Calculated properties

Formula	Space group	System	Functional	Remark	Result
potassium calcium mercury fluoride (K3Ca2HgF9)	P-3m1	-	r2SCAN	-	m_h (∥ ab) 12 m_e; c-axis hole effective mass 16 m_e
Ac2Ti2O7	Cmc21	-	r2SCAN	-	mean atoms-in-molecules (AIM) basin volume for Ac 20.4 Å³; mean atoms-in-molecules (AIM) basin volume for Ti 7.0 Å³; mean atoms-in-molecules (AIM) basin volume for O 13.1 Å³
HfIrGe	Pnma	-	r2SCAN	-	DOS at the Fermi level 0.58 per eV per atom
InTiSnCl6	C2	-	r2SCAN+U+rVV10	-	valence band effective density of states N_v at 300 K 5.5e+19 cm^-3; splitting between the top valence band and the next same-spin band 0.89 eV; energy separation between the spin-up and spin-down valence-band maxima 0.55 eV
Sb2Sc4SeTe	P2/m	-	r2SCAN	-	real part of the relative permittivity at 633 nm 5.8; dielectric loss factor ε″ at 633 nm wavelength 8.8
Fe3PtN	Pm-3m	-	r2SCAN	-	3d orbital population per Fe atom (occupied states) 6.5; iron 3d band centre (filled states only, Fermi level at zero) -3.25 eV; 5d orbital population per Pt atom (occupied states) 9.1; platinum 5d band centre (filled states only, Fermi level at zero) -3.60 eV; 2p orbital population per N atom (occupied states) 4.4; nitrogen 2p band centre (filled states only, Fermi level at zero) -6.67 eV
ReTe2	P-1	-	r2SCAN+rVV10	-	effective hole mass for density of states calculations 1.8 m_e; valence band effective density of states N_v at 300 K 6.3e+19 cm^-3; energy offset between the first and second valence bands 0.29 eV
Mg4MoRh5	P4/mmm	-	r2SCAN	metallic, and in good metals electrons carry most of the heat	B/G ratio 2.17; v_l 5.43 km/s; transverse speed of sound 2.90 km/s; Debye velocity 3.24 km/s; Debye temp. 394 K; amorphous limit of the lattice thermal conductivity 1.0 W m-1 K-1
cesium potassium gold antimonide (Cs3KAu2Sb2)	Pm	-	r2SCAN+rVV10	-	conduction-band effective mass along b 0.39 m_e; electron effective mass m_e* at 2° from a 0.57 m_e; effective electron mass at 2° to the ab-plane normal 0.80 m_e
C14H16O2	P-1	-	r2SCAN+rVV10	-	hole effective mass at 7° from the a axis 3.7 m_e; effective mass of holes at 19° to the ac-plane normal 21 m_e
calcium gallium antimonide (Ca4GaSb)	P4/mmm	-	r2SCAN	-	average volume per atom 34 Å^3/atom
sodium gadolinium titanium oxide (NaGdTiO4)	Pbcm	Mössbauer hyperfine parameters of 155Gd	r2SCAN	-	δ(Gd) relative to the SmPd3 source 0.57 mm/s; Gd quadrupole interaction eQV_zz -7.95 mm/s; principal EFG component V_zz at the Gd site -18.1 ×10²¹ V/m²; asymmetry parameter η of the Gd EFG tensor 0.65
intermetallic Au6InGa	P4/mmm	-	r2SCAN	-	average interband contribution to Im(ε) in the 800–2500 nm range 23
double perovskite Ba2DyO6Sb	-	-	r2SCAN	-	ΔE_f -3.0 eV atom⁻¹
Pd8Sb2Si	C2/m	-	r2SCAN	-	bulk resistivity times mean free path along the axis where the product is largest 31.6 ×10⁻¹⁶ Ω m²
intermetallic HfZrPd2	Amm2	-	r2SCAN	-	mean atoms-in-molecules (AIM) basin volume for Hf 14.6 Å³; mean atoms-in-molecules (AIM) basin volume for Zr 14.3 Å³; mean atoms-in-molecules (AIM) basin volume for Pd 23.0 Å³